DFT results

* (10-11) hexagonal close-packed Rh surface, 10.3 Å thick: MEAM (force field) surface energy σ 2.75 J/m2
* (001) bcc Mo surface, 9.5 Å thick: PW91 (remark: doubtful: it includes the strain energy of another functional's geometry) surface energy σ 3.13 J/m2; vs experimental value: Mo (Im-3m): mean surface energy 1.96 J/m² (at melting point)
* (010) orthorhombic Na2MnCl4 surface (space group Pbam), 17.6 Å thick: GGA-PBEsol surface energy σ 0.26 J/m2
* (100) monoclinic CoCu surface (space group C2/m), 4.0 Å thick: PET-OMat-S (machine-learned potential) surface energy σ 1.71 J/m2
* (110) orthorhombic TaMo2 surface (space group Fmmm), 5.3 Å thick: EAM (force field) surface energy σ 2.48 J/m2
* (100) monoclinic MoRuNi surface (space group C2/m), 9.3 Å thick: PET-OMat-S (machine-learned potential) surface energy σ 2.37 J/m2
* (010) monoclinic In4AlAs5 surface (space group Cm), 6.5 Å thick: PET-OMat-S (machine-learned potential) surface energy σ 0.51 J/m2
* hcp Y (space group P63/mmc), (10-10) surface, 15.6 Å film: r²SCAN+rVV10 surface energy σ 1.15 J/m2
* (001) B20 CoGe surface, 6.9 Å thick: PET-OMat-S (machine-learned potential) surface energy σ 1.26 J/m2
* (001) rock-salt AlN surface, 16.2 Å thick: GGA-PBE (remark: doubtful: it includes the strain energy of another functional's geometry) surface energy σ 1.25 J/m2
* (001) B31 MnP surface, 11.7 Å thick: GGA-PBE surface energy σ 1.95 J/m2
* (11-20) rhombohedral GaAlO3 surface (space group R-3), 4.9 Å thick: PET-OMat-S+D3(BJ) (machine-learned potential) surface energy σ 1.88 J/m2